| Crystal | System | Method | Distance between the Ni and O atoms whose bond is broken in the reaction [angstrom] | Ni-O Mayer bond order (bond broken by the reaction) | Distance between the Si and N atoms whose bond is broken in the reaction [angstrom] | Si-N Mayer bond order (bond broken by the reaction) | Distance between the Ni and N atoms that become bonded in the reaction [angstrom] | Mayer bond order of the new Ni–N bond made by the reaction |
|---|---|---|---|---|---|---|---|---|
| the reactant complex of the gas-phase ligand exchange Ni(acac)2 + SiH3N(CH3)2 → Ni(N(CH3)2)(acac) + SiH3OC(CH3)(CHC(CH3)(O)) | triplet; acac: acetylacetonate | ωB97X-D3(BJ) | 2.00 | 0.94 | 1.77 | 0.92 | 2.11 | 0.39 |